DFT results

clean TiN(100) surface, reaction [C6H6N]* + MoCl5 → Cl* + [C6H6N]MoCl4 at a full inhibitor layer of aniline (bound by aniline → C6H6N* + ½ H2; 4.5 per nm²), 1.78 nm² cell, gas at 10 Pa by transition-state theory on optB88-vdW//r2SCAN+rVV10 (remark: not checked against measurements; from a constrained structure, not a true saddle; its electronic state is in doubt; other bonds change too; the adsorbed precursor is ionized, so this holds only at about one per cell; the top may be a constrained point on the way into the layer; with estimated vibrations) => log10 of the first-order rate constant for reaction of the adsorbed species, in s⁻¹, at 400 °C -3.0
amorphous Al2O3 with 7.2 OH per nm², reaction O-H* + MoCl5 → O-MoCl4* + HCl at a full inhibitor layer of isopropanol (bound by iPrOH + OH* → C3H7O* + H2O; 3.6 per nm²), less one molecule per cell,, 1.11 nm² cell, gas at 10 Pa by transition-state theory on rev-vdW-DF2//r2SCAN+rVV10 (remark: not checked against measurements; one patch of a glass that a learned potential made; the slab has a lower form; with estimated vibrations) => log10 of the first-order rate constant for reaction of the adsorbed species, in s⁻¹, at 400 °C 7.8